Simulation summary

* K$_8$TiP$_4$ (Fd-3m, #227): r²SCAN+rVV10 minimum Ti–P interatomic distance 2.47 Å, minimum K–Ti interatomic distance 3.22 Å, minimum K–P interatomic distance 3.34 Å
* Y2Pt3Zn (P63/mmc): r²SCAN minimum Pt–Zn interatomic distance 2.63 Å, minimum Y–Pt interatomic distance 3.02 Å
* Na5AcBr8 (I-4): r²SCAN+rVV10 minimum Na–Br interatomic distance 2.89 Å, minimum Ac–Br interatomic distance 3.05 Å
* V$_9$Mo$_2$ (C2/m, #12): r²SCAN minimum V–Mo interatomic distance 2.52 Å, smallest vanadium–vanadium separation d$_{min}$ 2.55 Å